{"formula": "thallium indium sulfide-III", "xc": "DFT (PBEsol)", "remark": "doubtful", "lattice contribution to the c-axis thermal conductivity at 300 K [W/(m·K)]": 1.142}
{"formula": "ordered Sc₀.₅Ga₀.₅N", "sg": "P3m1", "xc": "DFT (PBEsol)", "remark": "doubtful", "lattice contribution to the c-axis thermal conductivity at 300 K [W/(m·K)]": 38.77}
{"formula": "Ga2AlAs3", "sg": "I-4m2", "case": "+2.25% uniaxial strain along [100]", "xc": "DFT (PBEsol)", "remark": "doubtful", "lattice contribution to the c-axis thermal conductivity at 300 K [W/(m·K)]": 20.84}